Calculated properties

According to HSE06 hybrid DFT, a Ta interstitial defect in As1 Ga1 (lowest-energy configuration for each charge state) has a lowest principal value of the elastic dipole (positive if it expands the crystal) (charge 0) of 3.9 eV, a middle principal value of the elastic dipole (positive if it expands the crystal) (charge 0) of 3.9 eV and a highest principal value of the elastic dipole (positive if it expands the crystal) (charge 0) of 8.7 eV.